Al5Ga3N4As4 (space group Cm) / PBEsol / lowest optical phonon at the zone centre (negative if imaginary) 35.16 cm⁻¹
Sn2ZrS3Te3 (space group P3m1) / mBEEF / calculated band gap 0.00 eV
Rh3Co (space group Pm-3m) / PBEsol+DMFT / largest lasting moment of a d shell in the paramagnet 0.764 μB / largest instantaneous moment of a d shell 1.672 μB / mass enhancement of the quasiparticles 1.560
SrMgAuSi2 (space group I-4m2) / r2SCAN / bulk modulus 75 GPa